Simulation summary

Compound & Symmetry & System & Method & Density of states N(E) averaged over approximately EF ± 0.2 eV [states/eV per atom] \\
\hline
PtTa4C4Sn & P3m1 & at 4.5 GPa & PBEsol & 0.573 \\